Computed values

According to r2SCAN with HSE06 band edges, the Zn_Rh defect in spinel zinc rhodium oxide (in the growth that favours it most) (remark: further charges may be stable) has a formation energy with Fermi level in mid gap of -0.15 eV.